Calculated properties

* clean Ru(0001) surface, reaction Al(iBu)3 → C12H26Al* + H* (by C-H scission; Al(iBu)3 = triisobutylaluminium), lateral cell area: 1.57 nm²: r2SCAN+rVV10 (remark: this method missed its lab check on barriers; a lower path may exist) activation energy from the adsorbed state 0.48 eV, apparent activation energy relative to the separated reactants -2.74 eV
* H-terminated Ge(100)-(2×1) (one H per dimer atom), etch step (*Ge)2(*GeH)GeF + HF(g) + H2O(g) → (*Ge)2GeF2 + *GeH2 + H2O(g) (HF breaking the Ge-Ge dimer bond, with H2O as the proton's relay), periodic slab with a lateral area of 1.28 nm²: rev-vdW-DF2//r2SCAN+rVV10 (remark: r2SCAN+rVV10 missed its lab check on barriers) activation barrier relative to the adsorbed reactants 1.16 eV, ETS (relative to separated reactants) 0.26 eV, activation energy of the reverse reaction starting from the adsorbed products 1.12 eV
* otherwise clean Si(001)-2×1, reaction GeH2* → Ge* + H2(g) (elimination from an adsorbed fragment; the group's H leaves with one of its own H atoms) bridging neighbouring atoms of two dimers in one row (Si and Si), 2.36 nm² cell: HSE06-D3(BJ)//r2SCAN+rVV10 (remark: not checked against measurements; a state with two lone dangling bonds may have a lower, spin-polarized form) activation barrier 1.81 eV, reverse reaction barrier relative to the adsorbed product state 0.62 eV
* a-SiO2 surface, OH coverage 4.1 nm⁻², reaction O-H* + SiH3(NSi2H6) → O-SiH2(NSi2H6)* + H2 (first ligand exchange), 1.45 nm² slab cell: r2SCAN+rVV10 (remark: this method missed its lab check on barriers; one patch of a glass that a learned potential made) activation barrier relative to the adsorbed state 1.39 eV, TS energy vs. separated reactants 0.70 eV, reverse reaction barrier relative to the adsorbed product state 2.11 eV, maximum uphill energy along the full pathway through desorption, from any state to any later one 1.39 eV
* amorphous phase of MgSiO3, reaction Si-O + H2O → Si-OH + H-O of one molecule with one Si-O bond, for the bond with the lowest-lying transition state identified: PBE0-D3(BJ) on r2SCAN+rVV10 geometries (remark: barely checked against measurements; a learned potential made the glass; probably about 0.2 eV too low, to judge by coupled cluster on molecules; the search is unsure in glasses with a metal; the attacked bond doesn't fully break; includes the molecule's move from another atom, where it may react more easily) energy barrier relative to the most stable pre-reaction complex at the bond 0.49 eV
* clean Si(001)-(2×1), reaction SiH3CH3(g) → SiH2CH3* + H* (dissociative adsorption) at neighbouring atoms of two dimers in one row (bare Ge and bare Ge), 2.36 nm² slab cell: RPBE//r2SCAN+rVV10 (remark: r2SCAN+rVV10 missed its lab check on barriers; a state with two lone dangling bonds may have a lower, spin-polarized form) activation barrier relative to the adsorbed state 0.67 eV, TS energy vs. separated reactants 0.73 eV, barrier for the reverse reaction 1.33 eV, overall energy barrier (largest rise from any state to a later one) 0.73 eV
* amorphous Ta2O5 with 4.7×10¹⁴ OH/cm², reaction O-H* + Ru(acac)3 → O-Ru(acac)2* + Hacac (Ru(acac)3 = tris(acetylacetonato)ruthenium), lateral cell area: 1.27 nm²: optB88-vdW//r2SCAN+rVV10 (remark: r2SCAN+rVV10 missed its lab check on barriers; crowded by its periodic images; one patch of a glass that a learned potential made; the slab has a lower form) activation energy from the adsorbed state 1.72 eV, apparent activation energy relative to the separated reactants -0.40 eV
* hydrogen-passivated (2×1) reconstruction of the silicon (001) surface, outside the reaction site, reaction Si2H6(g) → SiH3* + SiH3* (dissociative adsorption; SiH3 goes to the As atom and SiH3 to the Si atom) at the two atoms of one dimer (bare Si and bare As), 2.36 nm² slab cell: r2SCAN+rVV10 (remark: this method missed its lab check on barriers) activation barrier relative to the adsorbed state 0.46 eV, TS energy vs. separated reactants 0.11 eV, barrier for the reverse reaction 0.69 eV, overall energy barrier (largest rise from any state to a later one) 0.46 eV
* Re(0001) with 1.0 Cl/nm² on the terrace, etch step *ReCl + *Cl → ReCl2(g) (the Re is an adatom, and takes Cl from the terrace), lateral cell area of 1.05 nm²: RPBE//r2SCAN+rVV10 (remark: not checked against measurements; a higher saddle may lie on the way) activation barrier 0.80 eV, activation energy of the reverse reaction, measured from the adsorbed products 0.49 eV
* bare InP(110), reaction Al(CH3)3(g) → Al(CH3)2* + CH3* (dissociative adsorption; Al(CH3)2 goes to the P atom and CH3 to the In atom) at two bonded surface atoms (bare In and bare P), periodic cell with a 1.47 nm² cross section: rev-vdW-DF2//r2SCAN+rVV10 (remark: r2SCAN+rVV10 missed its lab check on barriers) energy barrier relative to the adsorbed reactants 0.42 eV, energy of the transition state with respect to the infinitely separated reactants -0.81 eV, activation energy of the backward reaction 0.32 eV
* hydrogenated amorphous SiCN with 39 atomic percent hydrogen (simulated as Si36N22C28H54), reaction Si-H + HCl → Si-Cl + H2 of one molecule with one Si-H bond, for the bond with the lowest-lying transition state identified: PBE0-D3(BJ) on r2SCAN+rVV10 geometries (remark: barely checked against measurements; the glass is a bond-switching model; probably about 0.2 eV too low, to judge by coupled cluster on molecules) energy barrier relative to the most stable pre-reaction complex at the bond 0.31 eV
* W(110) with 0.9 F/nm² on the terrace, etch step *WF + *F → WF2(g) (the W is an adatom, and takes F from the terrace), lateral cell area of 1.13 nm²: RPBE//r2SCAN+rVV10 (remark: not checked against measurements) activation barrier 0.41 eV, activation energy of the reverse reaction, measured from the adsorbed products 0.50 eV